Simulation summary

When gaseous InCl2I is calculated with ωB97X-D3(BJ), the dipole moment is 1.42 D.

We ran scalar-relativistic r2SCAN on a two-atom system of uncharged K and Sb in free space (positive sign corresponds to δ+ on Sb, lowest electronic state obtained) and found that its dipole moment (0.6 Å apart) is -3.24 D, its dipole moment (0.7 Å apart) is -1.58 D, its dipole moment (0.8 Å apart) is -0.83 D, its dipole moment (0.9 Å apart) is -2.96 D, its dipole moment (1 Å apart) is -5.42 D and its dipole moment (1.1 Å apart) is -5.99 D.

We ran PBE0-D3(BJ) on gaseous BiMe2I and found that its dipole moment is 3.36 D, its HOMO energy is -6.83 eV, its computed HOMO-LUMO gap is 5.08 eV, its zero-point energy is 189.8 kJ/mol, its standard entropy at 298 K is 390 J/(mol K) and its harmonic wavenumber of the strongest infrared band is 482 cm-1.

When gaseous Al(C3H9As)Cl3 (C3H9As has SMILES C[As](C)C) (from the crystal with space group P21/m, 2 formula units per primitive cell, hypothetical packing copied from the Ga analogue) is calculated with rev-vdW-DF2, the dipole moment is 7.34 D, the lowest harmonic wavenumber is 19 cm-1, the mean Al-Cl bond length is 2.126 Å and the mean Al-As bond length is 2.517 Å.

When gaseous HfCl3(NSi2H6) (name: trichloro(disilylamido)hafnium) is calculated with ωB97M-V without VV10//ωB97X-D3(BJ), the dipole moment is 2.47 D.

When gaseous Fe(OAc)2 is calculated with PBE0-D3(BJ), the dipole moment is 0.10 D, the HOMO energy is -6.53 eV, the computed HOMO-LUMO gap is 4.71 eV, the zero-point energy is 268.5 kJ/mol, the standard entropy at 298 K is 456 J/(mol K) and the harmonic wavenumber of the strongest infrared band is 1526 cm-1.

We ran ωB97M-V without VV10//ωB97X-D3(BJ) on gaseous ZnH(iPr) (name: hydrido(isopropyl)zinc) and found that its dipole moment is 0.54 D.

When gaseous Zn(NMe2) (name: (dimethylamido)zinc) is calculated with ωB97M-V without VV10//ωB97X-D3(BJ), the dipole moment is 0.49 D.

When a two-atom system of uncharged P and Kr in free space (positive sign corresponds to δ+ on Kr, lowest electronic state obtained) is calculated with scalar-relativistic r2SCAN, the dipole moment (3 Å apart) is 0.60 D, the dipole moment (3.25 Å apart) is 0.34 D and the dipole moment (3.5 Å apart) is 0.19 D.

We ran scalar-relativistic r2SCAN on a two-atom system of uncharged Xe and Os in free space (positive sign corresponds to δ+ on Os, lowest electronic state obtained) and found that its dipole moment (0.4 Å apart) is 0.53 D, its dipole moment (0.45 Å apart) is 0.73 D, its dipole moment (0.5 Å apart) is 0.47 D, its dipole moment (0.6 Å apart) is -3.68 D, its dipole moment (0.7 Å apart) is -5.04 D and its dipole moment (0.8 Å apart) is -5.13 D.

We ran scalar-relativistic r2SCAN on a two-atom system of uncharged Nb and Hg in free space (positive sign corresponds to δ+ on Hg, lowest electronic state obtained) and found that its dipole moment (0.35 Å apart) is -3.41 D, its dipole moment (0.4 Å apart) is -4.88 D, its dipole moment (0.45 Å apart) is -1.39 D, its dipole moment (0.5 Å apart) is -2.67 D, its dipole moment (0.6 Å apart) is -5.89 D and its dipole moment (0.7 Å apart) is -5.76 D.

We ran PBE0-D3(BJ) on gaseous AsH2Et and found that its dipole moment is 1.07 D, its HOMO energy is -7.18 eV, its computed HOMO-LUMO gap is 6.88 eV, its zero-point energy is 213.2 kJ/mol, its standard entropy at 298 K is 302 J/(mol K) and its harmonic wavenumber of the strongest infrared band is 2185 cm-1.